Computed values

compound	system	functional	remark	electron binding energy of occupied level 11, numbered downward from the highest with degenerate levels taken together [eV]	electron binding energy of occupied level 12, numbered downward from the highest with degenerate levels taken together [eV]	electron binding energy of occupied level 13, numbered downward from the highest with degenerate levels taken together [eV]	electron binding energy of occupied level 14, numbered downward from the highest with degenerate levels taken together [eV]	electron binding energy of occupied level 15, numbered downward from the highest with degenerate levels taken together [eV]
gaseous SeO2(OH)2	name: dihydroxodioxoselenium	G0W0@ωB97X-D3(BJ)//ωB97X-D3(BJ)	not checked against measurements	22.7	30.9	31.9	33.3	35.3
gaseous SeO2Br2	name: dibromodioxoselenium	G0W0@ωB97X-D3(BJ)//ωB97X-D3(BJ)	not checked against measurements	21.1	25.6	26.3	30.6	33.2